Calculated properties

[r2SCAN+rVV10] bare AlN(10-10), surface Al atom (bonded to 3 N, and to N of the adsorbate; 0.1 Å below the adsorbate-free surface's top heavy atom) beside intact adsorbed aniline, coverage 1.08 per nm²: shortest Al–N bond length = 1.79 Å, distance from Al to its farthest bonded N neighbor = 1.87 Å, Al–N(ads) bond length = 2.03 Å